Simulation summary

When 4H-SiC co-doped with Al (10^19.6 cm⁻³) and Ge (10^19.8 cm⁻³) and grown at 1750 °C with an anion share of 1 is calculated with HSE06 with charged-cell correction, the acceptor level measured from the valence-band edge is 0.213 eV.